When Cd2Hg2SeTe3 (space group Ima2) is calculated with Stillinger-Weber (force field), the transverse speed of sound in a polycrystal is 1.614 km/s and the elastic Debye temperature is 168.9 K.
We ran r²SCAN on Ta4Ru (space group I4/m) and found that its elastic constant C33 is 341.6 GPa, its elastic constant C44 is 86.50 GPa, its Poisson's ratio (Hill average) is 0.343, its longitudinal speed of sound in a polycrystal is 4.583 km/s, its transverse speed of sound in a polycrystal is 2.242 km/s and its elastic Debye temperature is 291.5 K.
We ran PBEsol on Co3PdNi4 (space group C2/m) (+1% biaxial strain in the (100) plane) and found that its density of states within about 0.2 eV of the Fermi level is 1.175 states/eV per atom, its spin polarisation near the Fermi level is -73.23 %, its largest spin moment on one atom is 1.732 μB, its energy relative to the unstrained cell is 1.993 meV/atom and its mean in-plane stress, positive in tension is 2.796 GPa.
We ran r²SCAN on SnIn2GeP4 (space group Fmm2) (-1.5% biaxial strain in the (001) plane) and found that its volume is 24 Å³/atom.
When CaLaAuGa (space group P-43m) is calculated with PET-OMat-S (machine-learned potential), the highest zone-centre vibration of the computed cell is 178.7 cm⁻¹ and the energy relative to the F-43m order is 33.96 meV/atom.
We ran HSE06 on yttrium oxyorthogermanate (space group C2/c) and found that its calculated band gap is 5.8 eV.
We ran PET-OMat-S (machine-learned potential) on WNi4Ag3 (space group I4/mmm) (remark: without LO-TO splitting) and found that its highest zone-center phonon frequency is 238 cm-1.
We ran r²SCAN on LuCuO2 (space group R-3m) and found that its formation energy is -2.6 eV/atom.